| Crystal | System | Method | Remark | Quadrupole coupling C_Q of ¹⁷O [MHz] |
|---|---|---|---|---|
| am-InGaZnO₄ | O atom (bonded to 1 Ga and 2 Zn; to 1 Ga and 3 Zn without the defect; 3.96 Å from the defect) at an O vacancy holding one H (charge +1; as H on metal; the missing O was bonded to 1 In, 1 Ga and 2 Zn; nearest metals Ga at 1.9 Å, Zn at 2.3 Å, Zn at 2.4 Å, In at 2.5 Å and Zn at 3.2 Å) | HSE06 on r2SCAN geometries | such values missed their lab check; a learned potential made the glass; the sign means little, as η is near 1 | 5.35 |